First-principles data

Formula & measured & Theory & Mean electronic relative permittivity & Long-wavelength refractive index (mean over directions) & Birefringence (extraordinary less ordinary index) \\
\hline
3C-GaP & electronic permittivity 9.1 (300 K), refractive index 3.3 (at 1-2 THz) & PBE+D3(BJ) & 10.40 & 3.225 & 0.000 \\